zirconium nickel carbide ZrNiC (space group P-62m, #189) | r2SCAN | mean Bader charge on zirconium atoms: 1.76 e | mean Bader charge on nickel atoms: -0.15 e | mean Bader charge on carbon atoms: -1.61 e